CoSi (P63/mmc) | PBE (remark: doubtful: it includes the strain energy of another functional's geometry) | energy difference ΔE with respect to the P213 phase: 240.2 meV atom⁻¹
GeRu (P6_3/mmc, no. 194), initial structure: wurtzite | SCAN (remark: doubtful: it includes the strain energy of another functional's geometry) | energy difference ΔE with respect to the P213 phase: 518.3 meV atom⁻¹